Simulation summary

r2SCAN meta-GGA predicts that Ni migration by the interstitial mechanism in Ti [P63/mmc] has a magnetic moment of Ni (at the transition state) of 0 μB, a relaxation volume (at the transition state) of 13.1 Å³ and a shortest Ni-Ti distance (at the transition state) of 2.14 Å.